Simulation summary

1. gas-phase dissociation Si(iPr)Cl2 → SiCl2 + iPr: CCSD(T)//ωB97X-D3(BJ) (remark: not checked against measurements) bond dissociation energy at 0 K 1.76 eV
2. reaction Ti(CH3CH(CH3)O)(NH)* → Ti(CH3CH(CH3)O)N* + H* on N/Ti-terminated TiN(100): harmonic transition-state theory on r2SCAN+rVV10//rev-vdW-DF2 (remark: the same calculation in rev-vdW-DF2 missed its lab check on barriers; the barrier may be too low, as DFT didn't follow the whole path) log10 of the forward rate constant in s⁻¹ (200 °C) 3.2, log10 of the forward rate constant in s⁻¹ (300 °C) 4.8, log10 of the forward rate constant in s⁻¹ (400 °C) 6.0, log10 of the backward rate constant in s⁻¹ (300 °C, per site at unit coverages) 11.8
3. Si, Si vacancy complexed with O at an interstitial site, charge -1, spin 1/2, about C2v symmetry, nucleus: Si with 4 Si at 2.36 to 2.37 Å, 3.97 Å from the atom with the most spin, mean of 2 alike: DFT-HSE06 net spin on the atom (in its Voronoi cell) 0.027 electrons, net s spin on the atom (in its PAW sphere) 0.002 electrons, net p spin on the atom (in its PAW sphere) 0.008 electrons, net d spin on the atom (in its PAW sphere) 0.001 electrons
4. amorphous Al2O3 with 7.2 OH per nm², F atom (in a molecule with no bond to the surface; bonded to S; F-S 1.57 Å) of intact adsorbed SF4, coverage 0.90 per nm²: r2SCAN+rVV10 (remark: one small patch, and a learned potential made the glass; the surface is metastable, as it has a lower form; partly dissociated, with a bond stretched by over 18%; at best metastable, as a reacted form is lower) height above the adsorbate-free surface's top heavy atom 1.1 Å